the aqueous cleavage of the Al-N bond of [Al(OH)3-NH2]⁻ (a cluster model of AlN in an alkali) by HF2⁻ (3 further explicit waters, etchant at 1 mol/L, a path on which the metal first binds the new group) was studied in ωB97M-V/SMD//B3LYP-D4 (remark: this method missed its lab check; continuum solvation is poor at so high a charge; includes the metal's uptake of water; the metal may hold too few waters), where its relative electronic energy of the pre-reactive complex (separated reactants set to zero) equals -121.7 kJ/mol, its electronic energy of TS1 (Al–F bond formation) relative to the isolated reactants equals -110.5 kJ/mol, its ΔE_el of the intermediate vs. separated reactants (scissile bond intact, new non-aqua ligand on the metal) equals -158.5 kJ/mol, its second-step (Al–N bond scission) transition-state electronic energy relative to the reactants at infinite separation equals -132.8 kJ/mol and its electronic energy change from the isolated reactants to the product complex equals -145.1 kJ/mol.